Computed values

Calculations on the splitting of SiI₂CH₃* into CH₃* and SiI₂* on the NbSi₂(101̄2) surface with silicon as the outermost layer with harmonic transition-state theory on RPBE//rev-vdW-DF2 (remark: the surface itself rearranges) yield a base-10 logarithm of the per-site reverse rate constant in s⁻¹ at 300 °C and unit coverages of 3.0.
Calculations on an O atom (bonded to 4 In; 3.58 Å from the defect) at interstitial H (charge -1; as a hydroxyl; nearest metals In at 2.9 Å, In at 2.9 Å, In at 2.9 Å, In at 3.0 Å and In at 3.0 Å) in amorphous In2O3 with r2SCAN meta-GGA (remark: not checked against measurements; a learned potential made the glass; it may ionize in a larger cell; metals trap two of the electrons, and in HSE06 such forms are almost never as stable as charge +1; includes a lasting rearrangement of the glass; without the cell's charged background, about 0.2 eV higher per unit of positive charge; with the core hole its sign may differ) yield an initial-state oxygen 1s core-electron binding energy minus its mean value in the film without defects of 0.40 eV and an O 1s binding energy shift in the initial-state approximation, relative to the same atom without the defect of 0.18 eV.
With r2SCAN-D4//ωB97X-D3(BJ), we obtain for the gas-phase dissociative ionization e⁻ + AsO2(OH) → AsO2⁺ + OH + 2 e⁻ (remark: not checked against measurements) a 0 K thermochemical threshold energy of 13.84 eV.
Calculations on the gas-phase silylation InCl3 + SiH4 → In(SiH3)Cl2 + HCl with transition-state theory with Eckart tunneling on PBE0-D3(BJ)//ωB97X-D3(BJ) (remark: not checked against measurements) yield a log10 k_HPL at 100 °C (k in cm³/molecule/s) of -28.4, a log10 k_HPL at 200 °C (k in cm³/molecule/s) of -25.1, a log10 k_HPL at 300 °C (k in cm³/molecule/s) of -22.8 and a log10 k_HPL at 400 °C (k in cm³/molecule/s) of -21.2.
With ωB97X-D3(BJ), we obtain for gaseous Rh(C2H4)2⁺ (singlet, cation of: bis(ethylene)rhodium) (remark: a ground state's spin is unsure) a zero point energy (ZPE) of 2.981 eV.
Calculations on the reaction [SiF₅(OH)]²⁻ + HF ⇌ [SiF₆]²⁻ + H₂O in aqueous solution with PBE0-D3(BJ)/SMD//B3LYP-D4 with 12 explicit outer waters (remark: not checked against measurements, and ωB97M-V/SMD's mean absolute error on binding constants is 1.8 log units) yield a log_10 K (25 °C) of 5.2.
Calculations on the reaction [C5H7O2]* + Ru(chd)(CO)3 → [C5H7O2]Ru(chd)(CO)2* + CO (Ru(chd)(CO)3 = tricarbonyl(1,3-cyclohexadiene)ruthenium) at a full inhibitor layer of acetylacetone (enol) (bound by Hacac + NH2* → C5H7O2* + NH3; 3.4 per nm²) on a-Si₃N₄ with 4.3 NH₂/nm² and 4.3 NH/nm² (1.16 nm² cell, gas at 10 Pa) with transition-state theory on ωB97M-V//r2SCAN+rVV10 (remark: not checked against measurements; its edge-sharing tetrahedra may be unusually reactive; no saddle was found; one patch of a glass that a learned potential made; the products lie above the transition state; the slab has a lower form; with estimated vibrations) yield a log10 of the reaction probability at 250 °C of -10.0.
Calculations on one Fe atom on defect-free freestanding single-layer GaSe (where it lands, in a periodic sheet of 64 atoms) with r2SCAN+rVV10 yield a top filled electronic level, measured from the vacuum level on the side where the atom sits of -4.06 eV and a lowest unoccupied molecular orbital (LUMO) energy with respect to the vacuum on the atom's side of the sheet of -3.57 eV.
Calculations on an isolated neutral I–Re atom pair (lowest electronic state found, head-on collision, by centre-of-mass energy) with scalar-relativistic PBE0 (remark: not checked against measurements; lacks spin-orbit coupling, which matters here) yield a minimum approach distance at an energy of 1 eV of 2.039 Å, a minimum approach distance at an energy of 3 eV of 1.950 Å, a minimum approach distance at an energy of 10 eV of 1.779 Å, a minimum approach distance at an energy of 30 eV of 1.559 Å and a minimum approach distance at an energy of 100 eV of 1.274 Å.
With PBE0-D3(BJ)/SMD//B3LYP-D4, we obtain for OH⁻-induced B–F cleavage of the [B(OH)₃-F]⁻ anion in water (3 further explicit waters, etchant at 1 mol/L, dissociative path) (remark: this method missed its lab check; continuum solvation is poor at so high a charge) an effective activation Gibbs energy at 25 °C (maximum rise above the lowest preceding minimum, reactants included) of 56.2 kJ/mol and a log₁₀(k_TST/s⁻¹) per bond (25 °C, [etchant] = 1 M) of 2.9.
Calculations on a two-monolayer pseudomorphic Ta film on W(110) with r2SCAN+rVV10 (remark: the added element's arrangement is assumed) yield an εd (surface-layer Ta, EF = 0) of 1.27 eV.
Calculations on the Kᵢ-Mg_Si complex in alpha-quartz silica (P3₂21) (charge -1, atom: K with 9 O at 2.40 to 3.01 Å, 1 Mg at 2.80 Å and 2 Si at 3.04 to 3.08 Å, part of the defect) with r2SCAN ΔSCF (remark: such values missed their lab check, which had only other elements) yield a K 2p core-level binding energy shift relative to interstitial K in charge state +1 of -2.30 eV, an initial-state K 2p binding-energy shift with respect to the K interstitial with charge +1 of -2.23 eV and a final-state screening term in ΔEB(K 2p) relative to K_i(q = +1) of -0.07 eV.
With r2SCAN+rVV10, we obtain for La-doped polar orthorhombic ZrO₂ (Pca2₁) with La on 6.25% of cation sites and charge-compensating vacancies on 1.56% of O sites ((111) film at -1% biaxial strain, one quasi-random Zr30La2O63 cell) an effective coordination of La atoms of 6.6, a mean bond length of lanthanum atoms of 2.389 Å, an effective coordination of Zr atoms of 6.6, a mean bond length of zirconium atoms of 2.138 Å, an effective coordination of O atoms of 3.3 and a mean bond length of oxygen atoms of 2.143 Å.
Calculations on the aqueous cleavage of the Hf-N bond of Hf(NH2)3-NHHf(NH2)3 (a cluster model of a nitrogen-rich nitride of Hf) by HF with H3O⁺ (3 further explicit waters, etchant at 1 mol/L, its parts already together, a path on which the metal first binds the new group) with ωB97M-V/C-PCM//B3LYP-D4 (remark: this method missed its lab check; includes the metal's uptake of water; the metal may hold too few waters; forms with a further bridge, which can be much lower, were left out) yield a G(reactant complex) − G(separated reactants) at 25 °C of -590.6 kJ/mol, a Gibbs free energy of the first transition state (Hf-F bond formation) relative to the separated reactants at 25 °C of -578.1 kJ/mol, a Gibbs free energy of the intermediate (bond intact, new non-water ligand on the metal) relative to the separated reactants at 25 °C of -662.8 kJ/mol, a G_rel(TS2) at 25 °C (Hf–N bond rupture, isolated reactants = 0) of -625.0 kJ/mol and a G(product complex) − G(separated reactants) at 25 °C of -646.4 kJ/mol.
With a collision-limit estimate on ωB97M-V//PBE0-D3(BJ), we obtain for the gas-phase reaction Cu(acac)(vtms) → Cu(acac) + SiMe3(vinyl) (acac: acetylacetonato, vtms: vinyltrimethylsilane) (remark: not checked against measurements) a log10 of the upper-bound first-order rate constant (s⁻¹) in the high-pressure limit at 200 °C of 1.9, a log10 of the upper-bound first-order rate constant (s⁻¹) in the high-pressure limit at 300 °C of 5.0 and a log10 of the upper-bound first-order rate constant (s⁻¹) in the high-pressure limit at 400 °C of 7.2.
Calculations on the gas-phase reaction [Al(NEt2)3]2 → 2 Al(NEt2)3 with a collision-limit estimate on ωB97M(2)//PBE0-D3(BJ) (remark: not checked against measurements) yield a log10 of the upper-bound first-order rate constant (s⁻¹) in the high-pressure limit at 200 °C of 2.5, a log10 of the upper-bound first-order rate constant (s⁻¹) in the high-pressure limit at 300 °C of 5.9 and a log10 of the upper-bound first-order rate constant (s⁻¹) in the high-pressure limit at 400 °C of 8.2.
With ωB97M-V/SMD//B3LYP-D4, we obtain for the fifth transition state in the aqueous oxidation of the Ge-Sn bond of GeF3-SnH3 (a cluster model of GeSn) by H2O2 (3 further explicit waters, etchant at 1 mol/L, multistep oxidation; at this point: Ge-O forms and O-O breaks) an IAO-derived charge of the germanium center of 1.08 e, an IAO-derived partial atomic charge on the Sn being displaced of 1.08 e and a Ge-O WBO (bond being formed) of 0.35.
With PBEsol at r2SCAN's lattice, we obtain for N_Ga in wurtzite gallium nitride (charge +2, Cs symmetry, local vibrational mode: the 3rd highest of 7) a harmonic frequency of 861 1/cm.
With scalar-relativistic CCSD(T), we obtain for an isolated neutral Se–Kr atom pair (lowest electronic state found, relative to the separate atoms) (remark: not checked against measurements) an interatomic potential at 1.2 Å of 71.32 eV, an interatomic potential at 1.3 Å of 47.83 eV, an interatomic potential at 1.4 Å of 31.97 eV, an interatomic potential at 1.5 Å of 21.31 eV, an interatomic potential at 1.6 Å of 14.19 eV and an interatomic potential at 1.8 Å of 6.348 eV.
With r2SCAN (VASP), we obtain for Mo_Al at the (111) intrinsic stacking fault in aluminum (Al) (Fm3̄m) (remark: not checked against measurements; the reference site may not be converged) an E_seg at the site nearest the fault plane, negative for binding of -0.033 eV and an E_seg at the most stable site near the fault, negative for binding of -0.064 eV.
With PBE0-D3(BJ)//ωB97X-D3(BJ), we obtain for bond scission in a free BH₃(AsH₃) molecule to form BH₃ and AsH₃ (remark: not checked against measurements) a BDE(0 K) of 0.82 eV.
With r2SCAN on r2SCAN+rVV10 geometries, we obtain for an N atom (bonded to 2 C and Ti) of intact adsorbed Ti(NMe2)4 on Si-terminated bare CoSi₂(111) surface (outermost trilayer Si-Co-Si) (coverage 0.91 per nm²) an atoms-in-molecules (AIM) charge on N in the ground state of -1.21 e.
Calculations on an O atom (bonded to 1 Ga and 2 Zn; 3.17 Å from the defect) at an O vacancy holding one H (charge -1; as H on metal; the missing O was bonded to 3 Ga; nearest metals Ga at 1.9 Å, Ga at 1.9 Å, Ga at 2.3 Å, Zn at 3.2 Å and Ga at 3.3 Å) in amorphous Ga-Zn-O with Ga:Zn = 2:1 with LAK on r2SCAN geometries (remark: such values missed their lab check; a learned potential made the glass; metals trap two of the electrons, and in HSE06 such forms are almost never as stable as charge +1) yield a ¹⁷O quadrupole coupling constant (C_Q) of -3.87 MHz.
With B2GP-PLYP-D3(BJ)//ωB97X-D3(BJ), we obtain for the gas-phase dissociative electron attachment e⁻ + NbEtCl4 → NbEtCl3⁻ + Cl (remark: not checked against measurements) a 0 K thermochemical threshold energy of 1.34 eV.